First-principles data

1. CuAu-ordered Al0.5Ga0.5As [P-4m2]: r2SCAN AlAs–GaAs mixing energy (F-43m endmembers as reference) 3.408 meV/atom